First-principles data

Crystal & Symmetry & Case & Theory & Remark & Result \\
\hline
Ag8IrV7F48 & P-1 & - & DFT (r2SCAN) & the magnetic order is undecided & net magnetic moment μ 0.0 Bohr magnetons per atom \\
tetragonal ordered Mg0.2Cd0.8Se & No. 82 & N interstitial (N_{i}) & the study of a defect (r²SCAN+rVV10, against HSE06's band edges) & - & defect formation energy at mid-gap under the most favorable growth conditions 4.25 eV; energy to form the interstitial from its elemental reservoir at a mid-gap Fermi level 3.22 eV \\